Calculated properties

| Formula | Space group | System | Functional | Remark | Result |
|---|---|---|---|---|---|
| m-ZrO2 (001) slab in vacuum (P21/c, 6 cation layers) | - | 2×1 cell, bare, doped with 2 Sm for Zr and 1 O vacancy per 54 Å² cell, dopants in the outermost cation layer | r2SCAN+rVV10 | not checked against measurements | ΔE_sol for host + bixbyite Sm2O3 → Sm-doped host + monoclinic ZrO2 -0.239 eV per Sm; Δ(E_vac,near − E_vac,far) on doping (faces near to and far from the dopants) -1.37 eV |
| zinc-blende GaAs | F-43m | Sn on Ga's site next to Zn on Ga's site, charge 0, atom: Zn with 4 As at 2.43 to 2.45 Å, part of the defect | r2SCAN ΔSCF | such values missed their lab check, which had only other elements; one k-point can split like atoms by about 0.3 eV | Zn 2p core-level shift with respect to Zn_Ga in the -1 charge state 0.28 eV; Zn 2p initial-state CLS vs. Zn_Ga (q = -1) 0.30 eV; final-state relaxation contribution to the Zn 2p BE shift (reference: Zn on the Ga sublattice at charge -1) -0.02 eV |
| cubic aluminum arsenide (AlAs) | F-43m | zinc on the aluminum sublattice at the Al-core 30° Shockley partial dislocation, Burgers vector 1/6⟨112⟩, line along ⟨110⟩, glide plane (111), core structure: glide set, with its core atoms paired along the line, one defect per 16.1 Å of line | r²SCAN | this method missed its lab check in Si; includes the potential of a charged line, which depends on the cell | defect–dislocation interaction energy, attraction counted as positive, Fermi energy 0.69 eV above the valence band edge 1.11 eV; defect–dislocation interaction energy, attraction counted as positive, Fermi energy 1.4 eV above the valence band edge -0.03 eV |
| Ru(acac)2(CO)2 adsorbed on Ru(0001) precovered with 23.9 B per nm² | - | 1.59 nm² cell, acac: acetylacetonate | rev-vdW-DF2 | this method missed its lab check on clean surfaces; the surface itself rearranges; the search may have missed a lower arrangement of the layer | ΔE_ads (negative for stable adsorption) -1.96 eV; weakening of adsorption relative to the clean surface (positive if weaker) 0.92 eV |
| unpassivated Ag(111) surface | - | reaction NH3 → NH2* + H* (dissociative adsorption), 1.15 nm² cell | RPBE//r2SCAN+rVV10 | r2SCAN+rVV10 missed its lab check on barriers | Ea (relative to the adsorbed state) 2.36 eV; saddle-point energy relative to the separated reactants 2.28 eV; activation energy of the reverse reaction 0.66 eV |
| cubic aluminum nitride (AlN) | F-43m | in tension along [100], other stresses relaxed | GGA-PBEsol | the same calculation in r2SCAN missed its lab check; in r2SCAN an instability sets in before the peak | ideal tensile strength (ITS, first local maximum in true stress) 90.6 GPa |
| monoclinic zirconium dioxide | - | interstitial H complexed with Cl substituting for O, charge +1, spin 1/2, on the O site with 3 Zr at a mean 2.09 Å, about C1 symmetry, nucleus: Zr with 7 O at 2.05 to 2.29 Å, 3.17 Å from the atom with the most spin | r2SCAN on HSE06 geometries | not checked against measurements; this charge is never the stable one | quadrupole interaction constant eQV_zz/h for zirconium-91 -9.76 MHz |
| beta-gallium(III) oxide | - | vacant O site complexed with C substituting for O, charge -1, spin 1/2, on the O site with 3 Ga at a mean 1.91 Å and the O site with 4 Ga at a mean 2.01 Å, about Cs symmetry, nucleus: O with 3 Ga at 1.83 to 1.95 Å, 4.31 Å from the atom with the most spin | HSE | this charge is never the stable one | ¹⁷O isotropic hyperfine coupling constant -6.40 MHz; electron–nuclear dipolar coupling constant T for ¹⁷O (A∥ = A_iso + 2T) -0.73 MHz; ¹⁷O nuclear quadrupole coupling e²Qq/h 5.21 MHz; nuclear quadrupole coupling asymmetry η 0.39; Voronoi spin population of the atom 0.004 electrons; site-projected net spin of s character (PAW sphere) 0.001 electrons |
| isolated Mn adatom on Ti(0001) under 1.5% biaxial compressive strain | - | - | transition-state theory on PBEsol | not checked against measurements; the adatom is metastable, as it's lower once it enters or rearranges the surface; a lower route may have been missed; the program warned about an electronic state; functionals disagree on its spin | site-to-site jump frequency per path along the easiest direction at 25 °C 4.1e+10 s⁻¹; site-to-site jump frequency per path along the easiest direction at 100 °C 1.1e+11 s⁻¹ |
| Ir in place of one Ti atom 1.3 Å below the Al-terminated Al3Ti(110) surface | - | - | RPBE on rescaled rev-vdW-DF2 geometries | the same calculation in rev-vdW-DF2 missed its lab check on pure metals | E_f(Ir_Ti) with respect to solid Ir and Ti -0.27 eV; segregation energy E_seg with respect to the same type of site at a depth of 4.0 Å (negative if this site is favoured) 0.04 eV |
| monoclinic hafnia | P21/c | vacant O site complexed with Ba substituting for Hf, charge -3, spin 1/2, on the O site with 3 Hf at a mean 2.08 Å, about C1 symmetry, nucleus: O with 3 Hf at 2.06 to 2.11 Å, 3.69 Å from the atom with the most spin | DD-PBE0 on HSE06 geometries | - | ¹⁷O isotropic hyperfine coupling constant -24.5 MHz; electron–nuclear dipolar coupling constant T for ¹⁷O (A∥ = A_iso + 2T) -4.28 MHz; ¹⁷O nuclear quadrupole coupling e²Qq/h 1.30 MHz; Voronoi spin population of the atom 0.069 electrons |
| Ir(acac)3 adsorbed on Ir(111) precovered with 15.5 Zn per nm² | - | 1.61 nm² cell, acac: acetylacetonate | rev-vdW-DF2 | - | q_Bader(ads) -0.04 e; adsorbate-induced work function change -0.40 eV; highest-frequency harmonic mode of the adsorbate 3107 cm-1 |
| cubic ordered Ga0.75Al0.25P | P-43m | K substituting for Ga, an ordered alloy, with the pure elements as reservoirs | rev-vdW-DF2 with HSE06 band edges | not converged with the cell's size; not checked against measurements | defect formation energy E^f for a mid-gap Fermi level 3.70 eV; stable charge state q at midgap EF -1 e |
| bare tetragonal SrTiO3(001), SrO-ended | - | ordered monolayer of the amine C6H7N (R-NH2 → RNH2*, R = phenyl), 2.2 molecules per nm², 2 per cell | optB88-vdW on rev-vdW-DF2 geometries | this kind of calculation missed its lab check; such changes were mostly too negative; protons moved, so the layer isn't quite the equation's product | WF shift vs. uncoated substrate (flat-band vacuum-level step) 0.95 eV |
| cubic silicon (Si) | Fd-3m | Se substituting for Si at the Lomer dislocation, Burgers vector 1/2⟨110⟩, line along ⟨110⟩, glide plane (001), core structure: 5/7 ring, one defect per 15.4 Å of line | HSE06 on r2SCAN geometries | not checked against measurements; the crystal between the cell's cores is strongly sheared | lowest-formation-energy charge state in the dislocation core, EF at midgap 1 e; most stable charge state in the bulk with the Fermi level at mid-gap 1 e; charge transition level ε(+2/+1) at the dislocation core, relative to the bulk VBM 0.30 eV; charge transition level ε(+1/0) at the dislocation core, relative to the bulk VBM 0.65 eV; charge transition level ε(+2/+1) in the bulk, relative to the VBM 0.56 eV; charge transition level ε(+1/0) in the bulk, relative to the VBM 0.92 eV |
| gallium(III) nitride (GaN) | - | Sn substituting for Ga complexed with Li substituting for Ga, charge -1, Cs symmetry, local vibrational mode: the 4th highest of 9, in a phonon gap | r²SCAN | - | mode kinetic energy fraction on the defect Li 0.53; fraction of the mode's kinetic energy on an N atom 2.00 Å from the defect's Li (larger fraction of 2 such atoms) 0.17; fractional contribution to the mode's kinetic energy from the smaller contributor of 2 nitrogen atoms 2.00 Å from the defect's lithium 0.11; mode kinetic energy fraction on N at 2.04 Å from the defect's Li 0.05; vibration angle of the defect's Li atom with respect to the c-axis 65 degrees |
| a parallel bilayer of GaS in AbbA BccB stacking | - | under a vertical pressure of 1 GPa, sites lettered from the bottom, anions in capitals | optB86b-vdW | not checked against measurements | vertical distance between the nearest atomic planes of adjacent layers 2.968 Å; ΔV (top vacuum − bottom vacuum) -22.5 mV; interlayer shear mode frequency in the rigid-layer approximation 20.1 cm-1; rigid-layer LBM frequency 37.7 cm-1; electrostatic potential offset Δφ of the upper layer relative to the lower (averaged over atomic positions) -22.2 mV |
| orthorhombic molybdenum mononitride (MoN) | Pnma | K diffusing by the vacancy mechanism, on Mo's site, paired with a vacancy of Mo, axes b < c < a | r²SCAN | this method missed its lab check; the perfect host can distort, which makes this less sure; a structure wasn't relaxed in its final electronic state | diffusion activation energy at constant vacancy concentration 1.94 eV |
| the aqueous cleavage of the Ga-N bond of Ga(OH)2(H2O)-NHGa(OH)2(H2O) (a cluster model of GaN) by HF with H3O⁺ | - | 3 further explicit waters, etchant at 1 mol/L, its parts already together, a path on which the metal first binds the new group | ωB97M-V/C-PCM//B3LYP-D4 | this method missed its lab check; the change with temperature is unreliable; rough, as its top isn't a saddle; the metal has fewer neighbors than in many solids, so may react far more easily than its film; the metal may hold too few waters; ωB97M-V's barriers on metals are below measured ones; forms with a further bridge, which can be much lower, were left out | log10(k_Eyring/s⁻¹) per bond at 80 °C with 1 mol/L pre-associated etchant 3.6 |
| Mo(NH)(CO)4* → Mo(NH)(CO)3* + CO* on the Mo/N-terminated β-Mo2N(001) surface | - | - | optB88-vdW//rev-vdW-DF2 | this method puts whole depositions too far uphill | ΔE_rxn (species adsorbed separately) -0.37 eV |
| amorphous InGaZnO4 with a surface OH density of 6.9 nm⁻² | - | band of the O-H stretch of hydrogen-bonded OH bonded to Ga and In (one mode per cell) at the reacting site before the step O-H* + O-MoO2Cl* → (O)2MoO2* + HCl (earlier: MoO2Cl2 binds at O-H and loses Cl as HCl), 1.2 nm² cell | r2SCAN+rVV10 | not checked against measurements; one small patch, and a learned potential made the glass | surface-normal component of the infrared intensity per cell 86 km/mol |
| Y_i in amorphous W4N | - | relaxed from the largest voids, mean over sites | RPBE on r2SCAN geometries | the same calculation in r2SCAN missed its lab check; a learned potential made the glass; single hops understate the barrier to diffusion | lowest hopping barrier (single jump) 2.36 eV; insertion energy at the transition state of the easiest hop, with respect to bulk Y 2.77 eV |
| P_Si–H complex near the SiO2/Si(001) interface (model 3) | - | 7.7 Å into the Si from interface 1 | HISS | one site in one model; not checked against measurements | binding energy with respect to atomic H (positive = exothermic binding), q = +1 → +1 0.60 eV |
| 3C-silicon carbide | F-43m | Si interstitial, net spin 1 μB at charge +1 and 0 μB at charge 0 | DD-r2SCAN | one charge is never the lowest (negative U) | offset ΔQ of the potential energy curve minima for charge states +1 and 0 0.71 amu^½ Å; maximum atomic displacement between charge states +1 and 0 0.05 Å |
| third transition state in the aqueous cleavage of the Sn-O bond of SnF3-OSi(OH)3 (a cluster model of a silicate of Sn) by HF2⁻ | - | 3 further explicit waters, etchant at 1 mol/L, a path on which the metal first binds the new group; at this point: 2 H transfers | B3LYP-D4/C-PCM | - | Sn-O bond distance (bond to the leaving group) 2.117 Å; magnitude of the imaginary frequency ν‡ 377 cm-1 |
| unmodified ZrN (100) surface | - | ordered monolayer of the amine C12H27N (R-NH2 → RNH2*, R = dodecyl), 3.18 molecules per nm², 1 per cell | r2SCAN+rVV10 on rev-vdW-DF2 geometries | not checked against measurements | energy of reaction per attached molecule starting from the unfunctionalised substrate and the gas (negative if downhill) -2.06 eV; Φ_bare 2.28 eV |
| clean W(110) single-crystal surface | - | ordered monolayer of the carboxylic acid C12H25NO2 (R-COOH → RCOO* + ½ H2, R = 11-aminoundecyl), 3.54 molecules per nm², 1 per cell | rev-vdW-DF2 | a carboxylate has bent over, and binds through its carbon too | total number of gauche linkages in the tails 0 per cell; average number of bonds to the surface 6 per molecule; avg. bond length, adsorbate O to substrate W 2.19 Å; avg. bond length, adsorbate C to substrate W 2.46 Å |
| alpha-quartz germania | P3121 | interstitial Zn | HSE | a lower state may be missing; the host's gap may be too narrow; this method missed its lab check | transition level ε(2+/0) measured down from the CBM 1.48 eV |
| Si vacancy with added H near the interface of Si2N2O on Si(001) | - | 3.5 Å into the Si from interface 1 | HISS | one site in one model; one charge is only metastable; the same calculation in HSE06 missed its lab check | defect level (-1/-2) above EV of silicon 1.50 eV |
| α-cristobalite SiO2(101) surface with 4.9 single silanol groups per nm² | - | band of the O-H stretch of weakly hydrogen-bonded OH bonded to Si and Zn (one mode per cell) at the reacting site after the step Zn-O-H* + Hf(NMe2)4 → Zn-O-Hf(NMe2)3* + HNMe2 (earlier: ZnMe2 binds at O-H and loses Me as CH4, then H2O replaces the grafted group's Me with OH, releasing CH4), 1.6 nm² cell | GGA-PBEsol | not checked against measurements; the product may have lower forms | surface-normal component of the infrared intensity per cell 4.3 km/mol |
| amorphous In-Ga-Zn oxide (In:Ga:Zn = 1:1:4) | - | O atom (bonded to 1 Ga and 3 Zn; 3.57 Å from the defect) at interstitial H (charge -1; as H on metal; nearest metals Zn at 1.6 Å, Zn at 1.7 Å, Ga at 3.0 Å, Ga at 3.1 Å and Zn at 3.6 Å) | r²SCAN | not checked against measurements; a learned potential made the glass; usually not the lowest form at this charge; without the cell's charged background, about 0.2 eV higher per unit of positive charge; with the core hole its sign may differ | O 1s binding energy shift in the initial-state approximation, relative to the O mean in the pristine film 0.35 eV; initial-state contribution to the O 1s binding energy shift, referenced to the same atom with no defect present 0.03 eV |
| the aqueous cleavage of the Mo-O bond of MoO2(OH)-OMoO2OH (a cluster model of MoO3) by HF2⁻ | - | no further explicit waters, etchant at 1 mol/L, a path on which the metal first binds the new group | r2SCAN-D4/SMD//B3LYP-D4 | this method missed its lab check; another path, with a much lower barrier, may be taken instead; the metal has fewer neighbors than in many solids, so may react far more easily than its film; the metal may hold too few waters; with so few waters the barrier may be far off; ωB97M-V's barriers on metals are below measured ones; forms with a further bridge, which can be much lower, were left out | Gibbs free energy of activation ΔG‡ at 25 °C for the greatest climb from the reactants or any previously reached minimum 12.5 kJ mol⁻¹; log10 of the reaction rate per bond in 1/s from the Eyring equation at 25 °C with 1 M etchant 10.6 |